DFT results

1. CsRhTe2 (R-3m): r2SCAN meta-GGA calculated smallest direct gap 0.870 eV
2. monoclinic ordered WAl0.5Ga0.5S4 (No. 8), [010]–[100] shear strain: +2.25%: HSE06 hybrid DFT calculated smallest direct gap 1.054 eV